First-principles data

formula  space group  functional  remark  result
Pt4GaSn  P4/mmm, tetragonal  DFT-r2SCAN  metallic, and in good metals electrons carry most of the heat  electronic contribution to the thermal conductivity at 300 K (Wiedemann–Franz law) 150 W/mK; Pugh ratio (K/G) 4.55; longitudinal wave velocity 3.91 km s⁻¹; transverse wave speed cT 1.61 km s⁻¹; average sound velocity 1.82 km s⁻¹; ΘD 207 K; theoretical minimum κL 0.58 W/mK
K4YNp3S8  R-3m, rhombohedral  r²SCAN+rVV10  -  density of states effective mass for electrons 0.71 m_e; conduction band effective density of states Nc at 300 K 1.5e+19 per cm³; energy difference from the first conduction band to the next with the same spin 0.00 eV; energy offset to the CBM of the other spin channel 0.38 eV; hole mass 1.4 m_e; hole DOS effective mass 2.0 m_e
IrWSe4  Cm, monoclinic  r²SCAN+rVV10  -  E_f -0.41 eV atom⁻¹
PrCuPb  P6_3/mmc, hexagonal  DFT-r2SCAN  -  EFG Vzz (Cu) 4.67 ×10²¹ V/m²; electric field gradient asymmetry η at the copper nucleus 0.00; unsigned quadrupole coupling constant (QCC) of Cu 24.8 MHz; maximum copper nuclear quadrupole resonance (NQR) frequency 12.4 MHz